Compound & Symmetry & Theory & Spectral reflectance R(λ) at 450 nm [%] & Spectral reflectance R(λ) at 550 nm [%] & Spectral reflectance R(λ) at 633 nm [%] & Spectral reflectance R(λ) at 650 nm [%] \\
\hline
Ca₄Pd₃Ga & No. 25 & r2SCAN meta-GGA & 49 & 59 & 60 & 60 \\
Ti₄Zn₂CN & No. 164 & r2SCAN meta-GGA & 48 & 43 & 46 & 48 \\
LaAg₁₀Al₂ & No. 69 & r2SCAN meta-GGA & 65 & 71 & 74 & 74 \\
EuAgP & No. 194 & r2SCAN meta-GGA & 48 & 42 & 36 & 35 \\
Ba2AgBiO6 & Fm-3m & r2SCAN meta-GGA & 37 & 34 & 37 & 38 \\
YScAg₆ & No. 12 & r2SCAN meta-GGA & 42 & 50 & 56 & 57 \\
Rb₂InSb₂ & No. 12 & r2SCAN+rVV10 & 39 & 34 & 34 & 34 \\
La4CoSnBi & Cmcm & r2SCAN meta-GGA & 41 & 46 & 45 & 44 \\
Sr2Rh3AuBi4 & P-4m2 & r2SCAN+rVV10 & 31 & 49 & 53 & 53 \\
Mg₃ZrIn₄ & No. 139 & r2SCAN meta-GGA & 66 & 65 & 62 & 61 \\
Ti3V & Fm-3m & r2SCAN meta-GGA & 49 & 42 & 41 & 44 \\
MgNi4B & P6/mmm & r2SCAN meta-GGA & 55 & 61 & 62 & 62 \\
Ta2Ru5B2As & P4/mbm & r2SCAN meta-GGA & 52 & 53 & 52 & 52 \\
Hf2IrCu & P21/m & r2SCAN meta-GGA & 47 & 50 & 53 & 54 \\
TmPtP & No. 187 & r2SCAN meta-GGA & 38 & 43 & 46 & 46 \\
anticotunnite dimagnesium germanide & - & r2SCAN meta-GGA & 62 & 57 & 56 & 55 \\
Pd₅Al₂ & No. 72 & r2SCAN meta-GGA & 53 & 55 & 57 & 58 \\
EuPt₂Si₂ & No. 139 & r2SCAN meta-GGA & 35 & 51 & 64 & 64 \\
NdPd₂As₂ & No. 139 & r2SCAN meta-GGA & 44 & 47 & 52 & 52 \\
ScNiB₄ & No. 55 & r2SCAN meta-GGA & 40 & 41 & 43 & 43 \\
La₆ScMg₅ & No. 65 & r2SCAN meta-GGA & 59 & 57 & 61 & 61 \\
Sr₈AsP₅ & No. 82 & r2SCAN+rVV10 & 33 & 20 & 15 & 14 \\
CuPtTe4 & P2/m & r2SCAN+rVV10 & 51 & 55 & 54 & 54 \\
SrCu2Zn9 & I41/amd & r2SCAN meta-GGA & 70 & 70 & 66 & 66 \\
La₂Ir₂Pt₂P₃ & No. 119 & r2SCAN meta-GGA & 44 & 38 & 44 & 45 \\
HfTaCAs & P-6m2 & r2SCAN meta-GGA & 41 & 50 & 56 & 57 \\
NiIrZnSn & F-43m & r2SCAN meta-GGA & 40 & 46 & 49 & 50 \\
BaAu₂InGe & No. 129 & r2SCAN meta-GGA & 48 & 56 & 58 & 57 \\
AgAl & No. 166 & r2SCAN meta-GGA & 78 & 78 & 79 & 80 \\
PtCu₄Au & No. 71 & r2SCAN meta-GGA & 61 & 64 & 65 & 65 \\
Ta₂RhC & No. 166 & r2SCAN meta-GGA & 45 & 55 & 54 & 54 \\
Sc₂Ni₃Ga & No. 194 & r2SCAN meta-GGA & 58 & 58 & 65 & 64 \\